Crystal  System  Functional  Remark  Total energy referenced to the polar configuration, both at -2 V/nm [meV per 5-atom cell]  Total energy referenced to the polar configuration, both at -1 V/nm [meV per 5-atom cell]  Total energy referenced to the polar configuration, both at -0.4 V/nm [meV per 5-atom cell]  Total energy referenced to the polar configuration, both at 0 V/nm [meV per 5-atom cell]  Total energy referenced to the polar configuration, both at 0.4 V/nm [meV per 5-atom cell]  Total energy referenced to the polar configuration, both at 1 V/nm [meV per 5-atom cell]
α-In2Se3-type monolayer of In2S3 at the transition state of uniform reversal with its dipole like the polar form's  the polar form is taken with its fourfold metal below and sixfold above, in an applied vertical field D/ε0, positive upward, atoms held fixed  DFT (PBEsol)  not checked against measurements  35.14  32.38  30.76  29.70  28.65  27.11
α-In2Se3-type monolayer of Ga2Se3 at the transition state of uniform reversal with its dipole like the polar form's  the polar form is taken with its fourfold metal below and sixfold above, in an applied vertical field D/ε0, positive upward, atoms held fixed  r²SCAN+rVV10  not checked against measurements  51.85  47.00  44.07  42.11  40.15  37.19